Computed values

Task: estimate the DFT-r2SCAN result for the (001) surface of Ti4Au5C3 (space group Pmmn).
Answer: surface energy per unit area 1.03 J/m2

Q: What does DFT-r2SCAN give for the (01-12) surface of PbBiAlTiO6 (space group R3m)?
A: The surface energy per unit area is 0.84 J/m2.

Task: estimate the DFT-r2SCAN result for a (10-12)-oriented surface of trigonal GaRe2O6 (gallium rhenium oxide) (space group P-31m).
Answer: surface energy per unit area 1.05 J/m2

Task: estimate the DFT-r2SCAN result for a (1 1 2)-oriented surface of tetragonal Nd2Ni2In intermetallic (space group I4_1/amd) (treated as non-magnetic).
Answer: surface energy per unit area 1.06 J/m2

Task: estimate the DFT-r2SCAN result for a (1 1 2)-oriented surface of tetragonal TaZnGa2 intermetallic (space group I-4m2).
Answer: surface energy per unit area 1.61 J/m2

Task: estimate the r2SCAN+rVV10 result for the tetragonal NaCu2AsS4 (1 0 1) surface (space group I-42m).
Answer: surface energy per unit area 0.37 J/m2

Q: What does DFT-r2SCAN give for the tetragonal La2Zn2O2Te2Se (1 1 8) surface (space group I-4m2)?
A: The surface energy per unit area is 0.65 J/m2.

Q: What does DFT-r2SCAN give for the Heusler Ru2HfSn (1 0 0) surface?
A: The surface energy per unit area is 2.57 J/m2.

Task: estimate the DFT-r2SCAN result for a (1 1 0)-oriented surface of cubic ReN (rhenium nitride) (space group Pm-3m).
Answer: surface energy per unit area 2.11 J/m2

Q: What does r2SCAN+rVV10 give for the (311) surface of CsAu (space group Fm-3m)?
A: The surface energy per unit area is 0.28 J/m2.

Q: What does DFT-r2SCAN give for the (0001) surface of In2TeSe2 (space group R3m)?
A: The surface energy per unit area is 0.06 J/m2.

Q: What does DFT-r2SCAN give for the monoclinic Na2Sr4(O2)5 (2 0 1) surface (space group C2/m)?
A: The surface energy per unit area is 0.29 J/m2.